At the LAK on r²SCAN geometries level, an In atom (neighbours O at 2.07, 2.14, 2.17 and 2.17 Å; nearest metal In at 3.02 Å; 2.03 Å from the defect) with the most spin in its sphere at an O vacancy (charge +1; the missing O was bonded to 3 In; nearest metals In at 2.0 Å, In at 2.2 Å, In at 2.3 Å, Ga at 3.3 Å and Ga at 3.7 Å) in low-density amorphous InGaZnO4 (4.75 g/cm³) (remark: a learned potential made the glass; this form is never the stable one in HSE06) shows a local s spin magnetization inside the PAW sphere of 0.087 electrons, a p component of the local spin magnetization in the PAW sphere of 0.052 electrons and a l = 2 spin population in the atom's PAW augmentation sphere of 0.010 electrons.